Computed values

With r2SCAN meta-GGA, we obtain for a Ga dangling bond (backed by three N) with added NH2 near the interface of Al2O3 on Al0.25Ga0.75N(0001) (0.8 Å into the Al0.25Ga0.75N from interface 1, the Ga face, (0001), of Al0.25Ga0.75N against Al2O3) (remark: one site in one model; the site was built around H, so may be tight; a lower structure may be missing; its depth differs with its charge; not checked against measurements) a binding energy (positive if bound) relative to a free NH2 radical (charge +1 before and after) of 1.14 eV and a binding energy (positive if bound) relative to a free NH2 radical (Fermi level at the VBM of Al0.25Ga0.75N) of 1.14 eV.